Computed values

Q: What does r²SCAN+rVV10 give for the reaction O-H* + O-Hf(OMe)3* → (O)2Hf(OMe)2* + MeOH (later ligand exchange; following O-H* + Hf(OMe)4 → O-Hf(OMe)3* + MeOH; the grafted Hf is bonded to two O of the surface) on hydroxylated monoclinic HfO2(-111) with 2.3×10¹⁴ cm⁻² terminal and 2.3×10¹⁴ cm⁻² bridging OH groups (1.31 nm² cell) (remark: this method missed its lab check on barriers)?
A: The activation barrier is 1.83 eV, the reverse barrier (from the adsorbed products) is 0.01 eV and the overall barrier (largest rise from any state to a later one, desorption included) is 3.51 eV.